Calculated properties

When a Pd-on-Ga substitution in alpha-GaN (net spin 2 μB at charge +1 and 3 μB at charge 0) is calculated with DD-r2SCAN (remark: from an extrapolated curve; such barriers missed their lab check, and real ones can be far lower), the ΔE_b for hole capture, q = 0 (classical, from potential energy curves along the configuration coordinate) is 0.04 eV. When W on Hf's site in monoclinic HfO2 in P21/c (net spin 2 μB at charge -2 and 1 μB at charge -3, in a metastable form at charge -3) is calculated with DD-r2SCAN (remark: one charge is never the lowest (negative U); the same atoms are lower as another defect; such barriers missed their lab check, and real ones can be far lower), the classical thermal barrier for electron capture from the 1D configuration-coordinate model, starting charge state -2 is 0.14 eV.